Calculated properties

When Zn$_6$S$_5$Te (No. 8) ([010] axis strained uniaxially by -1%) is calculated with PBEsol, the softest optical mode frequency at q = 0 (negative if unstable) is 44.15 cm⁻¹.
We ran HSE06 on ordered In$_{0.75}$Al$_{0.25}$P$_{0.25}$As$_{0.75}$ (No. 160) (uniaxially strained by +3% along [1-100], zero transverse strain) and found that its calculated energy gap is 0.8 eV.
We ran HISS on AuNi3 (Pm-3m) and found that its volume is 13 Å^3/atom.
When RbCs$_2$Br$_3$ (No. 164) is calculated with mBEEF, the CBM effective mass is 0.42 m_e.
We ran HSE06 on Ti3MoSi2 (Fmm2) (-1% uniaxial strain along [010]) and found that its volume is 15 Å^3/atom.
We ran r²SCAN on HgZn3S3Te (P3m1) (remark: doubtful: the gap is so narrow that the bands may be inverted) and found that its CBM effective mass is 0.11 m_e.
When Ca2Rh3P (R-3m) is calculated with r2SCAN+D3(BJ), the formation energy per atom is -0.8 eV/atom.
When ZnBaGe (No. 194) is calculated with r²SCAN, the D(E) averaged from about 0.2 eV below to about 0.2 eV above E$_F$ is 0.194 states/eV per atom.
When ordered In$_{0.5}$Ga$_{0.5}$S (No. 160) (-3% (0001) biaxial strain, out-of-plane dimension fixed) is calculated with LDA, the strain energy E$_s$ is 18.58 meV per atom and the average in-plane stress (tensile positive) is -4.530 GPa.
We ran LDA on In2AlP2As (P3m1) and found that its calculated energy gap is 0.8 eV.
We ran PBEsol on CaRh3GaGe (P-6m2) and found that its basal-plane ρλ is 30.74 10⁻¹⁶ Ω m², its ρ × λ parallel to the c axis is 5.190 10⁻¹⁶ Ω m², its VRH Poisson's ratio is 0.286, its longitudinal sound velocity v$_l$ (polycrystalline) is 5.530 km/s, its speed of sound (shear waves, polycrystal) is 3.029 km/s and its elastic Debye temperature θ$_D$ is 392.4 K.
When ordered HfIn$_{0.5}$Ga$_{0.5}$ (No. 123) is calculated with r2SCAN-L, the volume is 20 Å^3/atom.